First-principles data

With r2SCAN+rVV10, we obtain for the Co(110) (Fm3̄m)/W₅Si₃(110) (I4/mcm) interface a work of separation of 5.30 J/m², a shortest distance across of 2.23 Å and a contact potential of -0.0700 eV.

With r2SCAN+rVV10, we obtain for the Sb₂TeSe₂ homobilayer (remark: this method failed a lab check: work of separation) a work of separation of 0.315 J/m².

Calculations on P4/mmm MnPt(001) on Pm-3m YPt3(100) with r2SCAN+rVV10 yield a work of separation of 5.38 J/m², a shortest distance across of 2.67 Å and a contact potential of -1.03 eV.

With r2SCAN+rVV10, we obtain for F-43m ZrCoBi(110) on Pnnm In4Te3(010) a work of separation of 1.36 J/m², a shortest distance across of 2.49 Å and an interface dipole of -0.284 eV.

Calculations on the BaAl₂Te₄(100) (P4/nbm)/TiO₂(110) (P4₂/mnm) interface with r2SCAN+rVV10 yield a work of separation of 0.242 J/m², a shortest distance across of 2.89 Å and an interface dipole of 0.239 eV.

With r2SCAN+rVV10, we obtain for the Pt(110) (Fm3̄m)/B₆As(011̄2) (R3̄m) interface (remark: this method failed a lab check: work of separation) a work of separation of 3.46 J/m².

With r2SCAN+rVV10, we obtain for P63/mmc InGaO3(10-12) on Pa-3 MgSe2(100) a work of separation of 1.11 J/m², a shortest distance across of 1.92 Å and an interface dipole of 0.524 eV.

Calculations on the WS₂(0001) (P6₃/mmc)/GaAs(111)A (F4̄3m) interface, fit 3 with r2SCAN+rVV10 yield a work of separation of 0.356 J/m², a shortest distance across of 3.26 Å and an interface dipole of -0.0524 eV.

With r2SCAN+rVV10, we obtain for the Ti₂AlN(0001) (P6₃/mmc)/CuGaTe₂(103) (I4̄2d) interface (remark: this method failed a lab check: work of separation) a work of separation of 2.95 J/m².

Calculations on the AlP(110) (F4̄3m)/RuS₂(100) (Pa3̄) interface with r2SCAN+rVV10 yield a work of separation of 1.27 J/m², a shortest distance across of 2.26 Å and an interface dipole of 0.339 eV.

Calculations on the YRh₂(111) (Fd3̄m)/NiAl(111) (Pm3̄m) interface with r2SCAN+rVV10 yield a work of separation of 3.72 J/m², a shortest distance across of 2.28 Å and a contact potential of -0.899 eV.

With r2SCAN+rVV10, we obtain for the Pd₁₃Te₃(100) (Fd3̄m)/TiW(100) (Fd3̄m) [bcc (100)] interface, fit 2 a work of separation of 5.18 J/m², a shortest distance across of 2.58 Å and a contact potential of 0.888 eV.

Calculations on I-4 Hg2GeSe4(001) on Pmc21 InGaN2(100) [wurtzite (11-20)] with r2SCAN+rVV10 yield a work of separation of 0.955 J/m², a shortest distance across of 2.13 Å and an interface dipole of -0.333 eV.

With r2SCAN+rVV10, we obtain for R-3m LaCuO2(01-12) on F-43m ZnSe(110), fit 2 a work of separation of 0.616 J/m², a shortest distance across of 1.96 Å and an interface dipole of -1.09 eV.

Calculations on the CaS(100) (Fm3̄m)/RuAl₂(001) (Fddd) interface with r2SCAN+rVV10 yield a work of separation of 0.846 J/m², a shortest distance across of 2.58 Å and an interface dipole of -1.82 eV.

Calculations on P21/c Bi2O3(010) on R-3m Bi2GeTe4(0001), fit 2 with r2SCAN+rVV10 yield a work of separation of 0.240 J/m², a shortest distance across of 3.11 Å and an interface dipole of -0.216 eV.

Calculations on the Bi₂TeO₅(100) (Aem2)/SrTiO₃(100) (Pm3̄m) interface with r2SCAN+rVV10 yield a work of separation of 1.28 J/m², a shortest distance across of 2.08 Å and an interface dipole of -0.567 eV.

With r2SCAN+rVV10, we obtain for F-43m ScPdSb(100) on P4/nmm PbBrF(001) a work of separation of 0.459 J/m², a shortest distance across of 2.72 Å and an interface dipole of -0.0923 eV.

Calculations on the Ar(111) (Fm3̄m)/ZnO(0001)B (P6₃mc) interface, fit 3 with r2SCAN+rVV10 yield a work of separation of 0.211 J/m², a shortest distance across of 2.83 Å and an interface dipole of 0.0216 eV.

Calculations on the Ta₂N(101̄0) (P3̄1m)/BaS(100) (Fm3̄m) interface with r2SCAN+rVV10 (remark: this method failed a lab check: work of separation) yield a work of separation of 1.34 J/m².

With r2SCAN+rVV10, we obtain for the Sb₂Se₃(100) (Pnma)/KYS₂(101̄4) (R3̄m) interface, fit 2 a work of separation of 0.270 J/m², a shortest distance across of 3.08 Å and an interface dipole of 0.134 eV.

With r2SCAN+rVV10, we obtain for the Si(110) (Fd3̄m)/YF₃(010) (Pnma) interface, fit 2 a work of separation of 0.562 J/m², a shortest distance across of 1.71 Å and an interface dipole of 0.992 eV.

Calculations on the Pt(111) (Fm3̄m)/Bi₂O₂Se(101) (I4/mmm) interface, fit 4 with r2SCAN+rVV10 (remark: this method failed a lab check: work of separation) yield a work of separation of 1.33 J/m².

With r2SCAN+rVV10, we obtain for I4/mmm K2MgH4(001) on F-43m InP(110) a work of separation of 0.529 J/m², a shortest distance across of 1.82 Å and an interface dipole of -3.16 eV.

With r2SCAN+rVV10, we obtain for the Cu₂HgGeS₄(001) (I4̄2m)/Ga₂AsP(100) (P4̄m2) [zincblende (110)] interface, fit 2 a work of separation of 0.533 J/m², a shortest distance across of 2.25 Å and an interface dipole of -0.313 eV.

Calculations on the Ga₂Te₅(100) (I4/m)/Ge(111) (Fd3̄m) interface with r2SCAN+rVV10 yield a work of separation of 1.10 J/m², a shortest distance across of 2.64 Å and an interface dipole of 0.195 eV.

Calculations on the Li₃TaO₄(001) (C2/c)/MgS(100) (Fm3̄m) interface with r2SCAN+rVV10 yield a work of separation of 0.682 J/m², a shortest distance across of 2.02 Å and an interface dipole of -0.553 eV.

With r2SCAN+rVV10, we obtain for the InSb(110) (F4̄3m)/RuSi(110) (P2₁3) interface a work of separation of 1.99 J/m², a shortest distance across of 2.72 Å and an interface dipole of -1.18 eV.

With r2SCAN+rVV10, we obtain for the GaPO₄(0001) (P3₁21)/CaMg₂Bi₂(101̄1) (P3̄m1) interface, fit 2 a work of separation of 2.11 J/m², a shortest distance across of 1.92 Å and an interface dipole of 2.12 eV.

Calculations on Pt(001) on Hf-ended SrHfO3(010) (orthorhombic perovskite structure) with r2SCAN+rVV10 (remark: this method failed a lab check: a work of adhesion's change between two substrates) yield a work of separation of 1.66 J/m², a work of adhesion (at most twice the metal's surface energy) of 1.66 J/m² and a contact angle of 110 degrees.

Calculations on the TaB₂(101̄1) (P6/mmm)/CoSi₂(110) (Fm3̄m) interface with r2SCAN+rVV10 yield a work of separation of 3.13 J/m², a shortest distance across of 2.05 Å and a contact potential of -0.491 eV.

Calculations on the PbSe(110) (Fm3̄m)/Y₂O₃(110) (Ia3̄) interface with r2SCAN+rVV10 yield a work of separation of 0.749 J/m², a shortest distance across of 2.25 Å and an interface dipole of 1.26 eV.